Simulation summary

r²SCAN run on zinc-blende GaAs, vacancy–magnesium complex (V_As–Mg_Ga), charge -2 (remark: such values missed their lab check; one k-point can split like atoms by about 0.3 eV) finished: initial-state As 3d binding-energy shift from the perfect crystal (mean over 2 atoms 3.2 Å from the defect's centre, the lower in value of 2 sorts there) = -0.91 eV, initial-state As 3d binding-energy shift from the perfect crystal (one atom 3.2 Å from the defect's centre, the higher in value of 2 sorts there) = -0.75 eV, initial-state As 3d binding-energy shift from the perfect crystal (mean over 2 atoms 3.8 Å from the defect's centre) = -0.38 eV, initial-state As 3d binding-energy shift from the perfect crystal (one atom 4.0 Å from the defect's centre) = -0.65 eV, initial-state As 3d binding-energy shift from the perfect crystal (one atom 4.1 Å from the defect's centre) = -0.70 eV, initial-state As 3d binding-energy shift from the perfect crystal (one atom 4.5 Å from the defect's centre) = -0.46 eV